DFT results

Calculations on a free-standing (010) film of 4 cation layers cut from polar orthorhombic (Pca21) ZrO2 (polar axis c, with 2 × (O replaced by 2 F) on each face per 27 Å² cell) with one-shot HSE06 on r2SCAN+rVV10 orbitals and geometries (remark: not checked against measurements; it may have no barrier to the lower form; only metastable) yield a surface energy (mean of both faces, relative to the crystal and free HF and H2O at 0 K) of -0.98 J m-2, an E − E_ref (ref.: bulk monoclinic P21/c with isolated HF and H₂O at 0 K) of -346.1 meV per cation, an energy of the exchange reaction between the bare film and HF, evolving H₂O, per O replaced by 2 F (negative if exothermic) of -2.263 eV and an ionization energy shift with respect to the bare film (referenced to the bulk band edge, average of both faces) of 1.23 eV.
Calculations on a free-standing (110) film of 8 cation layers cut from polar orthorhombic (Pca21) HfO2 (polar axis c, 1×2 cell, bare) with one-shot HSE06 on r2SCAN+rVV10 orbitals and geometries (remark: not checked against measurements) yield a surface energy (mean of both faces) of 1.67 J m-2, an energy above the bulk monoclinic (P21/c) polymorph of 547.6 meV per cation and a polymorph energy of the bulk from which the slab was cut, measured from the monoclinic (P21/c) bulk of 71.9 meV per cation.
Calculations on a T-phase (P42/nmc) Hf₀.₅Zr₀.₅O₂ (001) film with 6 layers of metal ions and vacuum on both sides (orientation referred to a 3.6 Å × 3.6 Å × 5.2 Å cell, cation planes alternately Hf and Zr, peroxide formed by adding 2 O per 26 Å² to each face) with r2SCAN+rVV10 (remark: not checked against measurements) yield a surface energy (mean of both faces, relative to the crystal and free O2 at 0 K) of 2.07 J m-2, a total energy referenced to the bulk monoclinic (P21/c) crystal and isolated O₂ molecules at T = 0 K of 647.0 meV per cation, a polymorph energy of the bulk from which the slab was cut, measured from the monoclinic (P21/c) bulk of 94.5 meV per cation, an E_ads per O bound as peroxide (vs. bare film + O₂, negative if favorable) of 0.296 eV, an absolute electrostatic potential energy difference between the vacuum regions on either side of the slab of 0.00 eV and an ionization energy shift with respect to the bare film (referenced to the bulk band edge, average of both faces) of 1.18 eV.